Simulation summary

r²SCAN predicts that La$_{4}$CoRu in P2$_{1}$/c, monoclinic has an absorption cross section per particle volume (C$_{abs}$/V) for a small sphere immersed in water, 400 to 700 nm of 15 μm²/μm³ and an absorption cross section per particle volume (C$_{abs}$/V) for a small sphere immersed in water, 700 to 1350 nm of 3.9 μm²/μm³.
r²SCAN predicts that Sr2Pd4Sb3P in P-4m2 has a hyperbolic bandwidth of 0.00 eV and an avg. Im ε$_{inter}$ for λ from 800 to 2500 nm of 38.
r²SCAN gives Fr2PaF6 in P-3m1 an in-plane electron effective mass m*$_{ab}$ of 8.7 mₑ and an electron effective mass m$_{e}$* along the c direction of 6.8 mₑ.
r²SCAN predicts that La$_{3}$Ni$_{2}$Sn$_{4}$ in C2/m, monoclinic has a mean La Bader volume of 24.2 Å^3, a mean Ni Bader volume of 16.8 Å^3 and a mean Sn Bader volume of 30.5 Å^3.
r2SCAN+rVV10 predicts that CrGeSe$_{4}$ in C2/m, monoclinic has a chromium electric field gradient (V$_{zz}$) of -1.76 ×10²¹ V/m², a quadrupole asymmetry parameter for chromium of 0.90, a magnitude of C$_{Q}$(Cr) of 6.37 MHz, a highest nuclear quadrupole resonance frequency of chromium of 3.59 MHz, a germanium electric field gradient (V$_{zz}$) of 0.50 ×10²¹ V/m² and a quadrupole asymmetry parameter for germanium of 0.16.
r²SCAN gives CaIn(PO$_{4}$)$_{2}$ in C2/m, monoclinic an elastic stiffness C11 of 85.9 GPa, an elastic stiffness C12 of 42.7 GPa, an elastic stiffness C13 of 41.1 GPa, an elastic stiffness C22 of 187 GPa, an elastic stiffness C23 of 69.0 GPa and an elastic stiffness C33 of 115 GPa.
r2SCAN+U gives LiYCoF$_{6}$ in P4$_{2}$nm, tetragonal a lithium electric field gradient (V$_{zz}$) of -0.049 ×10²¹ V/m², a quadrupole asymmetry parameter for lithium of 0.09, a magnitude of C$_{Q}$(Li) of 0.048 MHz, a highest nuclear quadrupole resonance frequency of lithium of 0.024 MHz, an yttrium electric field gradient (V$_{zz}$) of 6.48 ×10²¹ V/m² and a quadrupole asymmetry parameter for yttrium of 0.59.
r²SCAN gives U4Ru7As6 in Im-3m a K$_{0}$ of 176 GPa.
r²SCAN gives La4Rh2Ga in Cc a NN La–Rh separation of 2.69 Å and a NN Rh–Ga separation of 2.70 Å.
r²SCAN gives Ni$_{10}$GeB$_{3}$ in Fm$\bar{3}$m, cubic an average partial charge on nickel by Bader partitioning of 0.06 e, an average partial charge on germanium by Bader partitioning of 0.32 e and an average partial charge on boron by Bader partitioning of -0.31 e.
HSE06 gives Na3VOS3 in Cmc21 a calculated minimum direct energy gap of 2.97 eV and a calculated E$_{g}$^SOC of 2.87 eV.
r2SCAN+rVV10 gives MgCd$_{4}$Se$_{5}$ in R3m, rhombohedral a m$_{h}$ (∥ ab) of 0.75 mₑ and a hole effective mass along c of 12 mₑ.